AlB₂N₂P (P3m1) (+1.5% biaxial strain in the (0001) plane) was studied in LAK, where its strain energy per atom equals 5.835 meV per atom and its average of the two in-plane principal stresses (tension taken as positive) equals 6.769 GPa. Within DFT (r2SCAN), AuIn2 (Fm-3m) (+2% biaxial strain in the (111) plane) (remark: doubtful) is found to have a strain energy per atom of 5.118 meV per atom. Within DFT (PBEsol), In (indium) (I4/mmm) (+1.5% biaxial strain in the (110) plane, other dimensions held) (remark: doubtful) is found to have a strain energy per atom of 3.624 meV per atom. zinc-blende gallium antimonide (+2% biaxial strain in the (001) plane) was studied in PET-MAD-S 1.6 (machine-learned potential), where its strain energy per atom equals 5.382 meV per atom and its average of the two in-plane principal stresses (tension taken as positive) equals 1.469 GPa.